formula; system; functional; remark; migration barrier of the Ir vacancy (along [-101]) [eV]; migration barrier of the Ir vacancy (along [1-21]) [eV]; migration barrier of the Ir self-interstitial (along [-101]) [eV]; migration barrier of the Ir self-interstitial (along [1-21]) [eV]
Ir self-diffusion along the coincidence interface of Ir(111) with O-terminated α-quartz SiO2(0001); 13:4 lattice match, 13.9° rotation, strains of -0.4% and -0.4% in SiO2; GGA-PBEsol; "the same calculation in r2SCAN missed its lab check; an idealized interface; metastable, as the host can rebuild around the defect"; 2.31; 2.31; 1.93; 1.93